CHGNet 0.3.0 (machine-learned potential) run on MnP-type platinum silicide, (010) facet, 5.4 Å thick film finished: E_surf = 0.80 J m⁻²